Task: estimate the PBE result for TiZn2 in P63/mmc.
Answer: spin polarisation in the vicinity of the Fermi level -11.86 % and maximum spin magnetic moment on a single atom 0.897 μ_B

Q: What does PBEsol give for rhombohedral Zr2FePt3 intermetallic in #166 (shear strain of +5.4% between the [0001] and [1-100] directions)?
A: The spin polarisation in the vicinity of the Fermi level is -37.88 % and the τ_shear is 4.207 GPa.

Q: What does PBE give for Mg2LaCo9 in R-3m (remark: doubtful)?
A: The spin polarisation in the vicinity of the Fermi level is -64.54 % and the maximum spin magnetic moment on a single atom is 1.526 μ_B.

Task: estimate the LDA result for tetragonal YBaCuFeO5 in #99.
Answer: spin polarisation in the vicinity of the Fermi level -25.92 % and maximum spin magnetic moment on a single atom 3.103 μ_B

Q: What does PBEsol give for rhombohedral Pd2Ni5 intermetallic in #166 (ferromagnetic configuration)?
A: The spin polarisation in the vicinity of the Fermi level is -63.21 % and the maximum spin magnetic moment on a single atom is 0.733 μ_B.

Task: estimate the PBE result for Li2FeTe2 in P-4m2 (+0.5% biaxial strain in the (001) plane) (remark: not the ground state).
Answer: spin polarisation in the vicinity of the Fermi level -98.07 %, maximum spin magnetic moment on a single atom 3.334 μ_B, E(ε) − E(0) 0.195 meV per atom and mean in-plane stress (negative in compression) 0.225 GPa

Q: What does PBE+D3(BJ) give for hexagonal WReS2Se2 in #187 (under 6 GPa pressure)?
A: The spin polarisation in the vicinity of the Fermi level is 8.32 % and the maximum spin magnetic moment on a single atom is 0.330 μ_B.

Task: estimate the PBEsol result for tetragonal Fe2Pt3Ni3 intermetallic in #115.
Answer: spin polarisation in the vicinity of the Fermi level -56.93 % and maximum spin magnetic moment on a single atom 3.022 μ_B

Q: What does PBEsol give for tetragonal barium cerium molybdenum sulfide Ba2CeMoS6 in #123 (remark: doubtful)?
A: The spin polarisation in the vicinity of the Fermi level is 32.05 % and the maximum spin magnetic moment on a single atom is 0.941 μ_B.

Q: What does PBE give for Fe4Co in Fmmm (+2% uniaxial strain along [010])?
A: The spin polarisation in the vicinity of the Fermi level is -1.29 %, the maximum spin magnetic moment on a single atom is 2.522 μ_B, the E(ε) − E(0) is 2.999 meV per atom and the uniaxial tensile stress (negative in compression) is 4.303 GPa.

Task: estimate the PBE result for Rb2AgTiF6 in Fm-3m.
Answer: spin polarisation in the vicinity of the Fermi level 97.73 % and maximum spin magnetic moment on a single atom 0.706 μ_B

Task: estimate the PBEsol result for Nd2O2Se in P-3m1 (-1% biaxial strain in the (0001) plane).
Answer: spin polarisation in the vicinity of the Fermi level 100 % and maximum spin magnetic moment on a single atom 3.012 μ_B

Task: estimate the LDA result for trigonal Mn3Co6Ga2Sn intermetallic in #164 (remark: doubtful: the average over energy may be far from the value at the Fermi level itself, and can even change the other way).
Answer: spin polarisation in the vicinity of the Fermi level 49.20 %

Task: estimate the PBEsol result for SrCoNO2 in P4/mmm (+1.6% uniaxial strain along [110]) (remark: doubtful).
Answer: spin polarisation in the vicinity of the Fermi level -38.80 % and maximum spin magnetic moment on a single atom 0.372 μ_B

Task: estimate the r2SCAN result for cubic manganese disulfide in #227.
Answer: spin polarisation in the vicinity of the Fermi level 13.87 % and maximum spin magnetic moment on a single atom 3.051 μ_B
Experimentally, MnS2 (pyrite, Pa-3) has an ordered moment of 5 μB (for Mn).

Q: What does PBE give for orthorhombic rubidium iron selenide RbFe2Se3 in #63 (in the CsFe2Se3 lattice)?
A: The spin polarisation in the vicinity of the Fermi level is 28.60 % and the maximum spin magnetic moment on a single atom is 2.622 μ_B.

Q: What does LDA give for hexagonal lithium cobalt arsenide Li6CoAs2 in #189?
A: The spin polarisation in the vicinity of the Fermi level is -43.46 % and the maximum spin magnetic moment on a single atom is 1.049 μ_B.

Q: What does LDA give for trigonal vanadium ruthenium silicide VRuSi in #157 (in the WRuSi lattice)?
A: The spin polarisation in the vicinity of the Fermi level is 21.63 % and the maximum spin magnetic moment on a single atom is 0.305 μ_B.

Task: estimate the PBE result for rhombohedral Mn3RuSn4 intermetallic in #146 (under 4 GPa pressure) (remark: doubtful).
Answer: spin polarisation in the vicinity of the Fermi level -37.79 %

Q: What does PBE give for Bi2RuFeO6 in R3 (-1% biaxial strain in the (0001) plane)?
A: The spin polarisation in the vicinity of the Fermi level is 32.01 % and the maximum spin magnetic moment on a single atom is 3.565 μ_B.

Task: estimate the PBEsol result for trigonal copper cadmium tin oxide Cu2CdSnO4 in #164 ((0001)-plane biaxial strain: +1.2%).
Answer: spin polarisation in the vicinity of the Fermi level -36.25 %, maximum spin magnetic moment on a single atom 0.177 μ_B, E(ε) − E(0) 1.331 meV per atom and mean in-plane stress (negative in compression) 1.394 GPa

Q: What does LDA+U give for trigonal H2CoO2 in #164?
A: The spin polarisation in the vicinity of the Fermi level is -100 % and the maximum spin magnetic moment on a single atom is 2.653 μ_B.

Task: estimate the WC result for half-Heusler HoPtBi (remark: doubtful).
Answer: spin polarisation in the vicinity of the Fermi level -90.89 %

Q: What does PBEsol give for tetragonal Ba2Mn3As2O2 in #119 (remark: doubtful)?
A: The spin polarisation in the vicinity of the Fermi level is -40.60 %.

Q: What does PBE give for tetragonal Cu4Co3Ni intermetallic in #123?
A: The spin polarisation in the vicinity of the Fermi level is -65.19 % and the maximum spin magnetic moment on a single atom is 1.776 μ_B.

Task: estimate the LDA result for tetragonal K2ReF4Cl2 in #123.
Answer: spin polarisation in the vicinity of the Fermi level -10.74 % and maximum spin magnetic moment on a single atom 2.389 μ_B

Task: estimate the PBEsol result for monoclinic lithium niobium copper oxide Li4NbCu3O8 in #12 ((001)-plane biaxial strain: +1.5%).
Answer: spin polarisation in the vicinity of the Fermi level -0.04 % and mean in-plane stress (negative in compression) 3.226 GPa

Q: What does PBEsol give for a sheet of VS2?
A: The spin polarisation in the vicinity of the Fermi level is -0.24 %.

Q: What does PBEsol give for LiMg2Mn3O8 in R3m (-2.4% biaxial strain in the (0001) plane) (remark: doubtful: the average over energy may be far from the value at the Fermi level itself, and can even change the other way)?
A: The spin polarisation in the vicinity of the Fermi level is -95.64 %.

Task: estimate the PBEsol result for trigonal TiSi2C2Sn in #156 (under 8 GPa pressure) (remark: doubtful).
Answer: spin polarisation in the vicinity of the Fermi level 25.51 %

Q: What does PBEsol give for hexagonal manganese aluminum arsenide Mn2AlAs3 in #187 (remark: doubtful)?
A: The spin polarisation in the vicinity of the Fermi level is -8.87 %.

Q: What does revPBE give for rhombohedral vanadium aluminum oxide VAlO3 in #148 ((0001)-plane biaxial strain: -1.5%)?
A: The spin polarisation in the vicinity of the Fermi level is 99.84 % and the maximum spin magnetic moment on a single atom is 1.753 μ_B.